Formula & Space group & System & Method & net spin moment [Bohr magnetons per atom] \\
\hline
Pt2NiAgCo8 & P2/m & - & GGA-PBEsol & 1.25 \\
WRuCu & I4mm & in the NbRuCu lattice & r2SCAN+rVV10 & 0.25 \\